{"compound": "MgCr4S8", "space_group": "R-3m", "system": "Fe-on-Cr substitution (site 2 of 2), on 1 of 8 sublattice sites", "method": "mBEEF", "average DOS within approximately ±0.4 eV of the Fermi level [states/eV per atom]": 0.390, "degree of spin polarisation around EF [%]": 62.02, "total magnetization of the cell [μB]": 20.07, "highest spin moment of any atom [μB]": 3.021}
{"compound": "Mo3B2", "space_group": "P4/mbm", "system": "Ge-on-Mo substitution (6-fold site), with 4.17% germanium", "method": "GGA-PBEsol", "average DOS within approximately ±0.4 eV of the Fermi level [states/eV per atom]": 0.516}
{"compound": "Mg2Sc6CO", "space_group": "Fm-3m", "system": "neutral C vacancy defect, 40-site supercell", "method": "GGA-PBEsol", "remark": "doubtful: the average over energy may be far from the value at the Fermi level itself, and can even change the other way", "average DOS within approximately ±0.4 eV of the Fermi level [states/eV per atom]": 0.985}
{"compound": "In3Se4", "space_group": "R-3m", "system": "Mn substituting for In (3-fold site), 1 in 12", "method": "r²SCAN+rVV10", "average DOS within approximately ±0.4 eV of the Fermi level [states/eV per atom]": 0.135, "degree of spin polarisation around EF [%]": -2.32, "total magnetization of the cell [μB]": 4.949, "highest spin moment of any atom [μB]": 4.428}
{"compound": "MgZr4Cu", "space_group": "P4/mmm", "system": "neutral Zr-on-Cu antisite, 24-atom cell", "method": "r²SCAN+SOC", "average DOS within approximately ±0.4 eV of the Fermi level [states/eV per atom]": 0.959}
{"compound": "Sr3Pt7Au2", "space_group": "C2/m", "method": "GGA-PBEsol", "remark": "doubtful: it relaxed to a cell whose proportions differ from the given one's by over 8%", "average DOS within approximately ±0.4 eV of the Fermi level [states/eV per atom]": 0.526}
{"compound": "Fe13Ge3", "space_group": "Pm-3m", "system": "Mn-on-Ge substitution, on 1 of 6 sublattice sites", "method": "r²SCAN", "average DOS within approximately ±0.4 eV of the Fermi level [states/eV per atom]": 0.648, "degree of spin polarisation around EF [%]": -31.80, "total magnetization of the cell [μB]": 65.41, "highest spin moment of any atom [μB]": 2.737}
{"compound": "ordered TiTa0.75Nb0.25C2", "space_group": "C2/m", "method": "HSE", "average DOS within approximately ±0.4 eV of the Fermi level [states/eV per atom]": 0.243, "Hill-averaged shear modulus GH [GPa]": 232.8, "Young's modulus (Voigt–Reuss–Hill average) [GPa]": 558.5, "νH": 0.199}
{"compound": "MoIrSi", "space_group": "Pnma", "system": "Ga-on-Si substitution, on 1 of 8 sublattice sites", "method": "DFT-LDA", "average DOS within approximately ±0.4 eV of the Fermi level [states/eV per atom]": 0.703}
{"compound": "Cu3Sn", "space_group": "P63/mmc", "system": "Ca substituting for Sn, 1 in 6", "method": "HSE", "average DOS within approximately ±0.4 eV of the Fermi level [states/eV per atom]": 0.235}
{"compound": "V6Mo", "space_group": "P-1", "method": "r²SCAN", "average DOS within approximately ±0.4 eV of the Fermi level [states/eV per atom]": 1.353}
{"compound": "purple plague (gold dialuminide)", "method": "SOGGA11", "average DOS within approximately ±0.4 eV of the Fermi level [states/eV per atom]": 0.303}